First-principles data

bare (001) surface of monoclinic HfO2, Cl atom (in Cl4Si2; bonded to Si; one of 4 alike) of reacted Si2Cl6 (split into Cl4Si2 (on O) and 2 × Cl (on Hf)), coverage 0.95 per nm²; PBEsol ΔSCF on r2SCAN+rVV10 geometries (remark: not checked against measurements; the surface is metastable, as it has a lower form; other products may be lower); core-level Cl 2p3/2 binding-energy shift (relative to Cl bonded to Si in gaseous Si2Cl6): -1.80 eV